Simulation summary

When In3BN3P (space group No. 156) (biaxially strained by +1% in the (11-20) plane) is calculated with r2SCAN+SOC, the energy relative to the unstrained cell is 2.579 meV/atom and the mean in-plane stress, positive in tension is 2.803 GPa. We ran PET-MAD-S 1.6 (machine-learned potential) on the indium titanium fluoride In2TiF6 (space group No. 12) (under +3% shear between [001] and [010]) and found that its energy relative to the unstrained cell is 0.125 meV/atom and its shear stress is 0.057 GPa. We ran r2SCAN on MgCdZnS3 (space group R3m) (+2% uniaxial strain along [11-20]) and found that its energy relative to the unstrained cell is 1.661 meV/atom and its uniaxial stress, positive in tension is 1.171 GPa. When orthorhombic perovskite strontium zirconate (space group No. 62) (under +4.5% shear between [010] and [100]) is calculated with PBEsol, the energy relative to the unstrained cell is 7.806 meV/atom and the shear stress is 4.061 GPa. We ran r2SCAN on alpha-lead dioxide (space group No. 60) (-1% uniaxial strain parallel to [100]) and found that its energy relative to the unstrained cell is 0.386 meV/atom and its uniaxial stress, positive in tension is -0.878 GPa. When the barium strontium oxide Ba3Sr4O7 (space group No. 71) (uniaxial ε_[001] = -3.6%, ε_⊥ = 0) is calculated with r2SCAN, the energy relative to the unstrained cell is 11.73 meV/atom and the uniaxial stress, positive in tension is -5.692 GPa. When Hg2Zn3CdS5Se (space group No. 8) (biaxially strained by +2.4% in the (001) plane) is calculated with r2SCAN, the energy relative to the unstrained cell is 9.097 meV/atom and the mean in-plane stress, positive in tension is 2.610 GPa. We ran r2SCAN on the strontium calcium sulfide SrCa3S4 (space group No. 123) (+0.75% uniaxial strain parallel to [110]) and found that its energy relative to the unstrained cell is 0.520 meV/atom and its uniaxial stress, positive in tension is 0.893 GPa. We ran SevenNet-0 (machine-learned potential) on intermetallic TaCo2Al (space group No. 225) (-1.5% uniaxial strain parallel to [110]) and found that its energy relative to the unstrained cell is -0.400 meV/atom and its uniaxial stress, positive in tension is 0.016 GPa. We ran PBEsol on gurimite (barium orthovanadate) (biaxially strained by -1.5% in the (0001) plane) and found that its energy relative to the unstrained cell is 2.805 meV/atom and its mean in-plane stress, positive in tension is -1.979 GPa. When cubic sodium antimonide (space group No. 225) (uniaxial ε_[001] = +1%, ε_⊥ = 0) is calculated with PBEsol, the energy relative to the unstrained cell is -0.151 meV/atom and the uniaxial stress, positive in tension is 0.269 GPa. We ran PBEsol on CuPt-ordered Ga2PAs (biaxially strained by -0.5% in the (0001) plane) and found that its energy relative to the unstrained cell is 0.770 meV/atom and its mean in-plane stress, positive in tension is -0.907 GPa.